Calculated properties

DFT (LDA) run on macedonite (PbTiO3), uniaxially strained by +1.5% along [110] finished: calculated smallest direct gap = 1.778 eV
DFT (LDA) run on LuBiSc2O6 [P4/mmm, tetragonal] finished: calculated smallest direct gap = 1.348 eV
DFT (LDA) run on Pb2HfTiS6 [Pmm2, orthorhombic] finished: calculated smallest direct gap = 0.930 eV
DFT-PBE run on CdZnSeTe [P3m1, trigonal], +2.25% biaxial strain in (11-20), no Poisson relaxation finished: calculated smallest direct gap = 0.447 eV
HSE06@PBE run on zinc-blende SiGe finished: calculated smallest direct gap = 2.016 eV
DFT-HSE06 run on rock-salt PbSe [Fm-3m, cubic] finished: calculated smallest direct gap = 0.572 eV [experiment: smallest direct gap 0.29 eV (rocksalt, 300 K)]
HSE06@PBE run on HfZrO4 [Pmmn, orthorhombic], (001)-plane biaxial strain: -2% finished: calculated smallest direct gap = 6.435 eV
DFT-HSE06 run on Mg3CdS3Se [Amm2] finished: calculated smallest direct gap = 2.889 eV